First-principles data

Crystal	Functional	Result
B on N's site beside a vacancy of N in free-standing monolayer h-BN	r2SCAN+rVV10	stable defect charge q (EF = midgap) 0.00 e
adsorbed oxygen atom on freestanding single-layer MoS2 (2H phase) under a biaxial tensile strain of 2%	DFT-HSE06	stable defect charge q (EF = midgap) 0.00 e; sole stable charge state 0.00 e